crystal  case  theory  remark  result
(101) face of α-cristobalite (SiO2) bearing 4.9 single silanols (≡Si–OH) per square nanometre  reaction O-SiH2I* + H → O-SiHI* + H2 (hydrogen abstraction by a radical; following O-H* + SiH2I2 → O-SiH2I* + HI; the grafted Si is bonded to one O of the surface), 1.63 nm² supercell  RPBE//r²SCAN+rVV10  not checked against measurements  reaction energy after byproduct desorption, relative to the separated reactants -0.86 eV; ΔE_rxn from separated reactants to products still adsorbed on the surface -0.84 eV; E_des of the gas-phase product -0.02 eV
Ge(111)-H surface  reaction SiH2(g) + H* → SiH3* (insertion in a surface bond) at a surface Ge atom, 1.25 nm² surface cell  rev-vdW-DF2//r²SCAN+rVV10  not checked against measurements; a structure isn't fully relaxed  reaction energy relative to the separated reactants -2.88 eV
reaction SiH3OCH(CH2N(CH3)2)(CH3)* → dmap* + SiH3* on Ni/Si-terminated NiSi(010) (axes b < a < c)  dmap: 1-dimethylamino-2-propoxide  rev-vdW-DF2  not checked against measurements; a pose with a barely broken bond is lower  reaction energy with each species adsorbed separately -0.75 eV
splitting of CCHC(O)CCHC* into co-products CCHC(C)O* and CHC* on the (110) face of molybdenum  -  rev-vdW-DF2  not checked against measurements  reaction energy with each species adsorbed separately -0.56 eV
*WO(OH) → *WO2 + *H on t-WSi2(112) (tetragonal phase, Si-terminated)  -  rev-vdW-DF2  this method puts whole depositions too far uphill; the surface itself rearranges  reaction energy with each species adsorbed separately -0.61 eV
the reaction CHCHCHCHCCHC* + O* → CCHCHCHCCHC* + OH* on Rh(111)  -  rev-vdW-DF2  not checked against measurements  reaction energy with each species adsorbed separately 0.11 eV
bare TiN(100) slab  reaction Mo(MeCp)(CO)2(NO) → Mo(MeCp)(CO)2* + NO* (Mo(MeCp)(CO)2(NO) = dicarbonyl(methylcyclopentadienyl)(nitrosyl)molybdenum), 1.16 nm² supercell  RPBE//r²SCAN+rVV10  not checked against measurements  E(adsorbed products) − E(separated reactants), with the surface annealed 0.77 eV
dissociation step *CHCHCHCHC → *CHCHCH + *CHC on the (110) facet of IrAl terminated by both Al and Ir  -  RPBE//rev-vdW-DF2  not checked against measurements  reaction energy with each species adsorbed separately -0.24 eV